First-principles data

At the r2SCAN+DMFT at 600 K with no U on the anions level, β-oxovanadium(IV) sulfate (space group Pnma, No. 62) shows a photon energy at which an insulator's absorption reaches 5 per μm by DMFT of 4.0 eV, a solar absorptance of a 200 nm film by DMFT of 9.7 %, an absorption coefficient at 633 nm by DMFT of 1.0 per μm and a reflectance at 633 nm by DMFT of 11 %. According to r2SCAN+DMFT at 600 K with no U on the anions, NiCu₂O₂ (space group C2/c, No. 15) has a photon energy at which an insulator's absorption reaches 5 per μm by DMFT of 2.1 eV, a solar absorptance of an insulator's 200 nm film by DMFT of 38 %, an absorption coefficient at 633 nm by DMFT of 2.9 per μm, a reflectance at 633 nm by DMFT of 24 % and a paramagnet's gap in DMFT's optics of 1.2 eV. At the r2SCAN+DMFT at 600 K with no U on the anions level, V₃SrO₇ (space group Pmmn, No. 59) shows a photon energy at which an insulator's absorption reaches 5 per μm by DMFT of 2.0 eV, a solar absorptance of a 200 nm film by DMFT of 37.8 %, an absorption coefficient at 633 nm by DMFT of 4.8 per μm, a reflectance at 633 nm by DMFT of 14 % and a gap of the paramagnet in DMFT's optics of 1.4 eV. At the r2SCAN+DMFT at 600 K with no U on the anions level, Ti₂NiO₅ (space group Cmcm, No. 63) shows a photon energy at which an insulator's absorption reaches 5 per μm by DMFT of 2.9 eV, a solar absorptance of an insulator's 200 nm film by DMFT of 11 %, an absorption coefficient at 633 nm by DMFT of 0.0 per μm, a reflectance at 633 nm by DMFT of 17 % and a gap of the paramagnet in DMFT's optics of 2.5 eV.